Calculated properties

Within hybrid DFT (HSE06), Cr replacing Al in wurtzite AlN (space group P6_3mc, no. 186) (charge -2, spin 5/2, about C3v symmetry, nucleus: Cr with 4 N at 2.13 to 2.15 Å, part of the defect and with the most spin) (remark: not checked against measurements) is found to have a chromium-53 nuclear quadrupole coupling constant (NQCC) of 2.67 MHz and a η_EFG of 0.00. Cr replacing Ga in zinc-blende GaP (space group F-43m, no. 216) (charge -2, spin 5/2, about Td symmetry, nucleus: Cr with 4 P at 2.40 Å, part of the defect and with the most spin) was studied in r²SCAN on HSE06 geometries (remark: not checked against measurements), where its chromium-53 nuclear quadrupole coupling constant (NQCC) equals 0.00 MHz. Within PBEsol on HSE06 geometries, Cr replacing Si in zinc-blende Si0.5Ge0.5 (an ordered alloy, charge 0, spin 1, about Td symmetry, nucleus: Cr with 4 Ge at 2.48 Å, part of the defect and with the most spin) (remark: not checked against measurements; may be spin-contaminated) is found to have a chromium-53 nuclear quadrupole coupling constant (NQCC) of 0.00 MHz. Sn on Si's site next to interstitial Cr in diamond cubic Si (space group Fd-3m) (charge +1, spin 5/2, about C2v symmetry, nucleus: Cr with 9 Si at 2.48 to 2.78 Å and 1 Sn at 2.84 Å, part of the defect and with the most spin) was studied in hybrid DFT (HSE06) (remark: not checked against measurements), where its chromium-53 nuclear quadrupole coupling constant (NQCC) equals 2.01 MHz and its η_EFG equals 0.19. Cr replacing Mg in magnesium oxide MgO (space group Fm-3m, no. 225) (charge 0, spin 2, about D4h symmetry, nucleus: Cr with 6 O at 2.07 to 2.20 Å, part of the defect and with the most spin) was studied in hybrid DFT (HSE06) (remark: not checked against measurements), where its chromium-53 nuclear quadrupole coupling constant (NQCC) equals -34.5 MHz and its η_EFG equals 0.00. Within PBEsol on HSE06 geometries, Cr replacing B in zinc-blende BN (charge 0, spin 3/2, about C2v symmetry, nucleus: Cr with 4 N at 1.81 to 1.82 Å, part of the defect and with the most spin) (remark: not checked against measurements) is found to have a chromium-53 nuclear quadrupole coupling constant (NQCC) of 46.2 MHz. Cr replacing Hf in ordered Hf0.5Zr0.5O2 (space group Pc, no. 7) (polar orthorhombic phase, Hf and Zr in alternate (001) planes, charge -1, spin 3/2, about C1 symmetry, nucleus: Cr with 6 O at 1.94 to 2.21 Å, part of the defect and with the most spin) was studied in r²SCAN on HSE06 geometries (remark: not checked against measurements), where its chromium-53 nuclear quadrupole coupling constant (NQCC) equals -7.06 MHz.